DFT results

DFT (LDA) run on orthorhombic CrNiSi (Pnma, #62), spins up-down-up-down finished: total magnetic moment per atom = 0.0 Bohr magnetons per atom
HSE06+D3(BJ) run on PtN2O2 (R-3m), +2.4% uniaxial strain along [1-100] finished: onset energy of strong light absorption (abs. coeff. 10/μm) = 3.771 eV, optical reflectivity at a wavelength of 589 nm = 14.94 %, index of refraction at 589 nm = 2.260, extinction coefficient at 589 nm = 0.000, index of refraction at 193 nm = 1.659, extinction coefficient at 193 nm = 1.425
DFT-r2SCAN run on IrPtGe2Si2 (R-3m), on the lattice of IrNiGe2Si2 finished: mean nearest-neighbor separation = 2.451 Å, average nearest-neighbor distance at the 8-coordinate Pt site = 2.463 Å
PET-OMat-S (machine-learned potential) run on rhombohedral Sc3Ag3MnSe8 (R-3m, #166) finished: lowest optical-branch frequency at the BZ center (negative for an imaginary mode) = -26.61 1/cm
PET-OMat-S (machine-learned potential) run on tetragonal Fe2Rh5Pt (I4/mmm, #139), +3% biaxial strain in the (001) plane finished: cell volume per atom = 14 Å³ per atom
MACE-MPA-0 (machine-learned potential) run on tetragonal Ba2Pb4TiO8 (I4/mmm, #139) finished: bulk modulus K = 85 GPa
DFT-r2SCAN run on FePd4Ni4 (C2/m), +2% biaxial strain in the (100) plane finished: total magnetic moment per atom = 0.9 Bohr magnetons per atom
DFT-PBEsol run on Sc4Ir3Pd (Cmmm) finished: mean density of states in a window of roughly ±0.2 eV centred on EF = 0.360 states/eV per atom
DFT-r2SCAN run on monoclinic La4OsRhFe2Si8 (Cm, #8), +1.5% biaxial strain in the (001) plane, other dimensions held finished: mean nearest-neighbor separation = 2.579 Å, minimum first-shell coordination distance d_min of Rh = 2.348 Å, distance from Rh to its farthest first-shell neighbor = 2.412 Å
PET-OMat-S (machine-learned potential) run on TiTa2Cu (P4mm) finished: bulk modulus K = 147 GPa
DFT-r2SCAN run on Pt3ZnPbSb (Amm2) finished: a-axis lattice constant = 5.528 Å, length of lattice vector b = 11.99 Å, length of lattice vector c = 7.157 Å, theoretical density = 13.72 g/cc, mean nearest-neighbor separation = 2.653 Å
GLLB-SC run on Rb3KCu2Sb2 (Pm) finished: electron effective mass m* = 0.57 m_0
BLYP run on tetragonal HfCuIr2Co2Al2 (P-4m2, #115), +3% biaxial strain in the (001) plane, other dimensions held finished: mean density of states in a window of roughly ±0.2 eV centred on EF = 0.407 states/eV per atom
PET-OMat-S (machine-learned potential) run on tetragonal Au5In (P4/mmm, #123) finished: G_Hill = 13.31 GPa, aggregate Young's modulus Y (VRH) = 38.35 GPa, E − E(R32) = 18.24 meV/atom, Poisson's ratio (Voigt–Reuss–Hill average) = 0.441
DFT-r2SCAN run on Nb2Ru5Co (Pmmm) finished: heat of formation = -0.1 eV atom⁻¹
DFT-PBEsol run on tetragonal bismuth niobate (I41/amd, #141) finished: orientationally averaged effective hole mass (harmonic average) = 0.636 m_0, G_Hill = 33.90 GPa, aggregate Young's modulus Y (VRH) = 93.08 GPa, second-order elastic constant C11 = 206.0 GPa, second-order elastic constant C12 = 56.39 GPa
PBEsol+DMFT run on Cr3Si-type Nb3Si, -1.2% biaxial strain in the (111) plane finished: max. long-lived d moment (PM state) = 0.134 μ_B, largest instantaneous d-electron local moment = 1.725 μ_B, quasiparticle mass enhancement 1/Z = 1.110
r2SCAN+SOC run on trigonal Ta3Cr2Mo4 (P-3m1, #164), +2.25% uniaxial strain along [1-100] finished: mean density of states in a window of roughly ±0.2 eV centred on EF = 0.562 states/eV per atom
PET-OMAD-S (machine-learned potential) run on Sr2CaMgCu4Sb4 (C2/m), -0.5% biaxial strain in the (001) plane finished: strain energy = 0.348 meV/atom, mean in-plane normal stress in the tension-positive convention = -0.514 GPa
DFT (LDA) run on tetragonal NaBaAgHfS4 (P-42c, #112) (remark: doubtful: it includes the strain energy of another functional's geometry) finished: heat of formation = -1.4 eV atom⁻¹
DFT-HSE06 run on cubic potassium hexahydridosilicate (Fm-3m, #225) finished: calculated lowest direct band-gap energy E_dir = 3.539 eV, G_Hill = 11.69 GPa, aggregate Young's modulus Y (VRH) = 29.12 GPa, second-order elastic constant C11 = 34.02 GPa, second-order elastic constant C12 = 11.58 GPa, second-order elastic constant C44 = 12.02 GPa
SG4 run on rhombohedral HgCdSTe (R3m, #160), -2% biaxial strain in the (0001) plane (remark: without LO-TO splitting) finished: highest-frequency Γ mode without LO–TO splitting = 261 1/cm
DFT-PBEsol run on tetragonal Fe6ZnGe (P4/mmm, #123) finished: total magnetic moment per atom = 1.7 Bohr magnetons per atom
DFT-r2SCAN run on hexagonal CeZnCd (P63/mmc, #194) (remark: doubtful: it includes the strain energy of another functional's geometry) finished: heat of formation = -0.3 eV atom⁻¹
DFT (LDA) run on monoclinic CoCr2Se4 (C2/m, #12), +1.5% biaxial strain in the (001) plane (remark: doubtful) finished: total magnetic moment per atom = 0.6 Bohr magnetons per atom
r2SCAN+D3(BJ) run on trigonal Ca6SO2F6 (P-31m, #162) finished: heat of formation = -3.7 eV atom⁻¹
DFT-HSE06 run on Ca2Ni4AgP3 (P-4m2) finished: heat of formation = -0.6 eV atom⁻¹
PBEsol+SOC run on trigonal Cs2MoI6 (P-3m1, #164) finished: mean density of states in a window of roughly ±0.2 eV centred on EF = 0.500 states/eV per atom, maximum spin magnetic moment on a single atom = 1.691 μ_B, largest orbital moment magnitude on any atom = 0.081 μ_B
RPA@r2SCAN run on Ga3VO7 (R3m) finished: heat of formation = -2.2 eV atom⁻¹
DFT-PBEsol run on tetragonal Sc4BSb2 (I4/mmm, #139) finished: cell volume per atom = 21 Å³ per atom
LAK run on cubic Mg2SnS4 (Fd-3m, #227) (remark: doubtful) finished: orientationally averaged effective hole mass (harmonic average) = 0.512 m_0
DFT-r2SCAN run on Mg4Pd3In (P4/mmm), -1.2% uniaxial strain along [001] finished: calculated band-gap energy = 0.0 eV